Q: What does LDA (charged gate) give for F|Si1Ge2Si1|NC at −2% strain with 19×10¹² electrons per cm²?
A: The VG is 0.512 V and the capacitance equivalent thickness is 1.76 nm.

Q: What does LDA (charged gate) give for Cl|Ge5Si1|NC at −2% strain with 6×10¹² electrons per cm²?
A: The VG is -0.414 V and the capacitance equivalent thickness is 1.66 nm.